First-principles data

ωB97M-V//ωB97X-D3(BJ) run on Br⁻ formation from gaseous BBrI2 by electron-induced ion-pair dissociation, leaving BI2⁺ (remark: not checked against measurements) finished: thermochemical threshold energy at 0 K = 7.70 eV
r²SCAN+rVV10 run on S vacancy filled by NH3 in a freestanding 2H-MoS2 monolayer (remark: the same atoms are lower as another defect; a lower bound, as the guest's own compounds aren't counted; not checked against measurements) finished: formation energy when neutral (Mo-rich, with N from N2 gas and H from H2 gas) = 0.32 eV, formation energy when neutral (S-rich, with N from N2 gas and H from H2 gas) = 1.71 eV
r²SCAN+rVV10 run on m-HfO2(-111), clean surface, etch step *HfCl + HCl(g) → *HfCl-Cl + H (on 1 O) (HCl splitting its H-Cl bond; once the site has reacted with 1 HCl), surface area of 1.31 nm² per cell (remark: other bonds change too; the product isn't quite the equation's) finished: zero-point correction to the reaction energy (from the separated reactants to the product) = 0.14 eV
PBE0-D3(BJ)//ωB97X-D3(BJ) run on the gas-phase insertion AlH(CH3)2 + SiF2 → AlH(SiF2CH3)(CH3) finished: reaction enthalpy at 298 K = -146.9 kJ/mol
DFT (r2SCAN) run on amorphous InGaZnO_x (In/Ga/Zn molar ratio 1/1/4), Zn atom (bonded to 4 O at 1.92 to 2.14 Å), defect-free, melt-quenched sample 3 (remark: such values missed their lab check; a learned potential made the glass) finished: quadrupole coupling C_Q of ⁶⁷Zn = -22.7 MHz, field-gradient asymmetry η = 0.86
transition-state theory on ωB97M-V//r²SCAN+rVV10 run on H-terminated Si(001)-(2×1) under −1.5% biaxial strain, reaction Ge2H6(g) + H* → GeH3* + GeH4(g) (exchange with a surface group; the molecule's Ge atom gives one of its own H atoms to the leaving group, and takes the surface's) at a surface Si atom, A = 2.29 nm² per surface cell (remark: not checked against measurements) finished: log10 of the rate of crossing the barrier in s⁻¹ (from the gas at 1 Torr, per free site, 400 °C) = -8.5, log10 of the rate of crossing the barrier in s⁻¹ (from the gas at 1 Torr, per free site, 600 °C) = -5.8, log10 of the rate of crossing the barrier in s⁻¹ (from the gas at 1 Torr, per free site, 800 °C) = -4.1, log10 of the rate of crossing the barrier in s⁻¹ (from the gas at 1 Torr, per free site, 1000 °C) = -3.0, log10 of the rate constant of crossing the barrier in s⁻¹ (from the adsorbed state, 400 °C) = -0.5, log10 of the rate constant of crossing the barrier in s⁻¹ (from the adsorbed state, 600 °C) = 2.7
r²SCAN ΔSCF on r²SCAN+rVV10 geometries run on a-Si3N4 surface at coverages of 4.3 nm⁻² for NH2 and 4.3 nm⁻² for NH, surface N atom (bonded to Si, and to Mo of the adsorbate; 0.6 Å below the adsorbate-free surface's top heavy atom) beside reacted MoF6 (split into F5Mo (on N) and F (on Si)), adsorption density 0.86 nm⁻² (remark: its lab check passed, but had no case like this; one small patch, and a learned potential made the glass; the surface is metastable, as it has a lower form; other products may be lower) finished: initial-state part of the N 1s shift (relative to the substrate's own line) = 0.79 eV
RPBE run on Al3Nb (I4/mmm), Si at the Al position (Si_Al), 2b sublattice of Al, Strukturbericht D0_22 (remark: not checked against measurements) finished: formation energy relative to that of Si's most stable site (extreme Al-rich limit, where a native defect costs no energy) = 0.03 eV, formation energy relative to that of Si's most stable site (extreme Nb-rich limit, where a native defect costs no energy) = 0.03 eV, formation energy relative to that of Si's most stable site (chemical potentials midway between their two extremes) = 0.03 eV
HSE06 on r²SCAN+rVV10 geometries run on wurtzite ZnO with Ca on 50% of the cation sites, stress-free, one quasi-random Zn24Ca24O48 cell, uniform polarization reversal through the layered hexagonal structure (remark: not checked against measurements) finished: switching barrier = 30.9 meV per formula unit
CCSD(T)//ωB97X-D3(BJ) run on dissociative electron ionisation of an isolated AlH(OH2) molecule into Al(OH2)⁺, atomic hydrogen and 2 outgoing electrons (remark: not checked against measurements; a structure keeps a stray imaginary mode) finished: thermochemical threshold energy at 0 K = 8.20 eV
r²SCAN with HSE06 band edges + a polaron self-interaction correction run on InAl7N8 (Cm), Cd on In's site, an ordered alloy (remark: may be too deep; the host's gap may be too narrow; this method missed its lab check) finished: transition level above valence band (0/-1) = 1.26 eV, transition level below conduction band (0/-1) = 3.27 eV
ωB97M-V//PBE0-D3(BJ) run on gas-phase reaction Si(allyl)F3 → SiF3 + allyl (remark: not checked against measurements) finished: bond dissociation enthalpy at 298 K = 357.6 kJ/mol, Gibbs energy of reaction at 298 K and 1 bar = 309 kJ/mol, Gibbs energy of reaction at 500 K and 1 bar = 273 kJ/mol, Gibbs energy of reaction at 700 K and 1 bar = 238 kJ/mol
ωB97M-V//ωB97X-D3(BJ) run on gas-phase dissociation MoF5(NHtBu)⁻ → MoF4(NHtBu)⁻ + F (remark: not checked against measurements) finished: dissociation energy at 0 K = 4.19 eV
scalar-relativistic PBE0 run on isolated neutral Y–Os atom pair, state: lowest found, energy reference: free atoms (remark: not checked against measurements; lacks spin-orbit coupling, which matters here) finished: interaction energy (1.8 Å apart) = -0.999 eV, interaction energy (2 Å apart) = -3.315 eV
HSE06-D3(BJ)//r²SCAN+rVV10 run on amorphous SiO2 surface bearing 4.1 OH groups per nm², reaction O-H* + CoCp2 → O-Co(C5H5)* + CpH (CoCp2 = bis(cyclopentadienyl)cobalt) at a full inhibitor layer of (dimethylamino)trimethylsilane (bound by SiMe3(NMe2) + H* → SiC3H9* + C2H7N; 2.8 per nm²), less one molecule per cell,, A = 1.45 nm² per cell (remark: not checked against measurements; one patch of a glass that a learned potential made; the slab has a lower form) finished: transition-state energy (relative to the separated reactants) = 0.86 eV, activation barrier (from the adsorbed state) = 1.63 eV, shift of the transition-state energy by the inhibitor (inhibited less uninhibited surface, each at its best site) = 0.72 eV, reaction energy (from the separated reactants to the adsorbed products) = 0.25 eV
ωB97M-V//ωB97X-D3(BJ) run on SnF4(AsH3)⁻(g, loosely bound complex) → SnF4⁻(g) + AsH3(g) (remark: not checked against measurements) finished: dissociation energy at 0 K = 0.18 eV